Computed values

When Ta substituting for Sn in Cu3Sn in P63/mmc (1 in 6) is calculated with DFT-PBEsol (remark: doubtful), the substitution energy E_sub is 1.43 eV.
We ran HISS+SOC on a nanosheet of Bi2S2Te in R-3m (3 ML) and found that its calculated electronic band gap is 0.65 eV.